First-principles data

compound & space group & theory & θ$_D$ from the mean sound velocity [K] \\
\hline
Sr$_2$AlGeAs & P2$_1$/m & r2SCAN meta-GGA & 241.8 \\